r²SCAN+rVV10 predicts that a slab of hexagonal wurtzite ZnO(0001) in contact on both sides with the (0001) surface of short-circuited hafnium electrodes (8 cation planes thick, hcp Hf strained to fit the film, single domain, at the interface that the polarization points toward) (remark: not checked against measurements; an interface reacted; the film reconstructed here) has an areal density of contacts from the film's O to the electrode's Hf of 33.3 per nm², a shortest length of contacts from the film's O to the electrode's Hf of 2.16 Å and a mean length of contacts from the film's O to the electrode's Hf of 2.17 Å.